Computed values

compound & symmetry & functional & result \\
\hline
CdMo6S8 & R-3 & r²SCAN & bandwidth of hyperbolic dispersion 0.00 eV; CIELAB chroma C*_ab 6; L* value 71; a* 6; yellowness (b*) -2; plasma energy (minimum over polarisation directions) 1.67 eV \\
LiBa2Bi2Sb & I4mm & r2SCAN+rVV10 & bandwidth of hyperbolic dispersion 1.69 eV; CIELAB chroma C*_ab 17; L* value 61; a* 17; yellowness (b*) -4; plasma energy (minimum over polarisation directions) 0.36 eV \\
MgGe & P4/mmm & r²SCAN & bandwidth of hyperbolic dispersion 0.55 eV; CIELAB chroma C*_ab 18; L* value 90; a* -12; yellowness (b*) 14; plasma energy (minimum over polarisation directions) 7.89 eV \\
HgTi2Si2N5 & P3m1 & r2SCAN+rVV10 & bandwidth of hyperbolic dispersion 1.17 eV; CIELAB chroma C*_ab 26; L* value 66; a* 3; yellowness (b*) 26; plasma energy (minimum over polarisation directions) 0.15 eV \\
Au3InSb2 & P-62m & r2SCAN+rVV10 & bandwidth of hyperbolic dispersion 0.00 eV; CIELAB chroma C*_ab 5; L* value 88; a* -4; yellowness (b*) 3; plasma energy (minimum over polarisation directions) 4.51 eV \\
YGaBr & P-3m1 & r2SCAN+rVV10 & bandwidth of hyperbolic dispersion 0.00 eV; CIELAB chroma C*_ab 13; L* value 73; a* 1; yellowness (b*) 13; flat-surface solar absorptance 61 % \\
Li2HgZn & Fm-3m & r2SCAN+rVV10 & bandwidth of hyperbolic dispersion 0.00 eV; CIELAB chroma C*_ab 3; L* value 92; a* -2; yellowness (b*) -3; plasma energy (minimum over polarisation directions) 8.54 eV \\
AgTe2 & P-3m1 & r2SCAN+rVV10 & bandwidth of hyperbolic dispersion 0.00 eV; CIELAB chroma C*_ab 2; L* value 92; a* -2; yellowness (b*) 1; plasma energy (minimum over polarisation directions) 4.59 eV \\
Zr2In2Pb5C & P-3m1 & r²SCAN & bandwidth of hyperbolic dispersion 0.00 eV; CIELAB chroma C*_ab 2; L* value 90; a* 0.00; yellowness (b*) 2; plasma energy (minimum over polarisation directions) 2.52 eV \\
ThSbSe & P4/nmm & r2SCAN+rVV10 & bandwidth of hyperbolic dispersion 0.68 eV; CIELAB chroma C*_ab 9; L* value 64; a* 2; yellowness (b*) -9; plasma energy (minimum over polarisation directions) 1.31 eV \\
Fe2P-type Pd2Si & - & r²SCAN & bandwidth of hyperbolic dispersion 0.00 eV; CIELAB chroma C*_ab 5; L* value 77; a* 0.00; yellowness (b*) -5; plasma energy (minimum over polarisation directions) 4.22 eV \\
Al6SiP & Fm-3m & r²SCAN & bandwidth of hyperbolic dispersion 0.00 eV; CIELAB chroma C*_ab 1; L* value 96; a* 1; yellowness (b*) 0.00; plasma energy (minimum over polarisation directions) 10.73 eV \\
ordered BaTa0.5Nb0.5O3 & Fm-3m & r²SCAN & bandwidth of hyperbolic dispersion 0.00 eV; plasma energy (minimum over polarisation directions) 4.03 eV \\
PdPo3Te2 & P-3m1 & r²SCAN & bandwidth of hyperbolic dispersion 0.00 eV; CIELAB chroma C*_ab 2; L* value 91; a* 2; yellowness (b*) 1; plasma energy (minimum over polarisation directions) 4.65 eV \\
Sc3CSb & Pm-3m & r²SCAN & bandwidth of hyperbolic dispersion 0.00 eV; CIELAB chroma C*_ab 5; L* value 65; a* 1; yellowness (b*) 5; plasma energy (minimum over polarisation directions) 4.10 eV \\
CaInGa & P63mc & r²SCAN & bandwidth of hyperbolic dispersion 0.00 eV; CIELAB chroma C*_ab 5; L* value 87; a* -2; yellowness (b*) 4; plasma energy (minimum over polarisation directions) 1.34 eV \\
L12 YPt3 & - & r²SCAN & bandwidth of hyperbolic dispersion 0.00 eV; CIELAB chroma C*_ab 9; L* value 81; a* -4; yellowness (b*) -8; plasma energy (minimum over polarisation directions) 5.06 eV \\
SrMg3Pd & P4/mbm & r²SCAN & bandwidth of hyperbolic dispersion 0.00 eV; CIELAB chroma C*_ab 12; L* value 91; a* -1; yellowness (b*) 12; plasma energy (minimum over polarisation directions) 3.64 eV \\
BaCu2Sb2 & I4/mmm & r2SCAN+rVV10 & bandwidth of hyperbolic dispersion 0.13 eV; CIELAB chroma C*_ab 1; L* value 74; a* -1; yellowness (b*) 1; plasma energy (minimum over polarisation directions) 1.72 eV \\
Th2O2Te3 & P4mm & r2SCAN+rVV10 & bandwidth of hyperbolic dispersion 1.47 eV; CIELAB chroma C*_ab 4; L* value 59; a* 1; yellowness (b*) -4; plasma energy (minimum over polarisation directions) 0.32 eV \\
WNiP2 & P63/mmc & r²SCAN & bandwidth of hyperbolic dispersion 0.00 eV; CIELAB chroma C*_ab 3; L* value 74; a* 1; yellowness (b*) -3; plasma energy (minimum over polarisation directions) 3.41 eV \\
YCo2B2 & I4/mmm & r2SCAN+rVV10 & bandwidth of hyperbolic dispersion 0.00 eV; CIELAB chroma C*_ab 9; L* value 74; a* 2; yellowness (b*) 9; plasma energy (minimum over polarisation directions) 3.94 eV \\
HfMoSi & F-43m & r²SCAN & bandwidth of hyperbolic dispersion 0.00 eV; CIELAB chroma C*_ab 23; L* value 89; a* -8; yellowness (b*) 22; plasma energy (minimum over polarisation directions) 2.82 eV \\
YRe2SiC & Cmcm & r²SCAN & bandwidth of hyperbolic dispersion 0.00 eV; CIELAB chroma C*_ab 11; L* value 79; a* -3; yellowness (b*) 10; plasma energy (minimum over polarisation directions) 2.31 eV \\
Nb4Tc3Pd & Im-3m & r2SCAN+rVV10 & bandwidth of hyperbolic dispersion 0.00 eV; CIELAB chroma C*_ab 4; L* value 83; a* -2; yellowness (b*) 3; plasma energy (minimum over polarisation directions) 5.29 eV \\
TaRuP & Pnma & r²SCAN & bandwidth of hyperbolic dispersion 0.00 eV; CIELAB chroma C*_ab 2; L* value 79; a* 1; yellowness (b*) 1; flat-surface solar absorptance 44 % \\
InZr2NS2 & R-3m & r2SCAN+rVV10 & bandwidth of hyperbolic dispersion 0.52 eV; CIELAB chroma C*_ab 15; L* value 79; a* 0.00; yellowness (b*) 15; plasma energy (minimum over polarisation directions) 2.09 eV \\
SrNi2Si2 & I4/mmm & r²SCAN & bandwidth of hyperbolic dispersion 0.00 eV; CIELAB chroma C*_ab 12; L* value 85; a* -2; yellowness (b*) 12; plasma energy (minimum over polarisation directions) 3.33 eV \\
ThCoB & P4/nmm & r²SCAN & bandwidth of hyperbolic dispersion 0.00 eV; CIELAB chroma C*_ab 1; L* value 79; a* 0.00; yellowness (b*) 0.00; plasma energy (minimum over polarisation directions) 3.00 eV \\
Y2GaS2 & P4/nmm & r2SCAN+rVV10 & bandwidth of hyperbolic dispersion 0.98 eV; CIELAB chroma C*_ab 22; L* value 69; a* 16; yellowness (b*) 16; plasma energy (minimum over polarisation directions) 1.57 eV \\
Nb5GaSn2 & I4/mcm & r²SCAN & bandwidth of hyperbolic dispersion 0.00 eV; CIELAB chroma C*_ab 3; L* value 78; a* 0.00; yellowness (b*) 3; plasma energy (minimum over polarisation directions) 2.45 eV \\
TaW4SiB2 & I4/mcm & r²SCAN & bandwidth of hyperbolic dispersion 0.00 eV; CIELAB chroma C*_ab 5; L* value 76; a* 3; yellowness (b*) 4; plasma energy (minimum over polarisation directions) 5.07 eV \\